Simulation summary

Q: What does DFT-LDA give for WC-type vanadium nitride (under 9 GPa pressure) (remark: doubtful: it includes the strain energy of another functional's geometry)?
A: The enthalpy relative to the rock-salt phase is -196.6 meV/atom.

Q: What does PW91 give for WC-type tantalum carbide (under 3 GPa pressure) (remark: doubtful: it includes the strain energy of another functional's geometry)?
A: The enthalpy relative to the rock-salt phase is 419.9 meV/atom.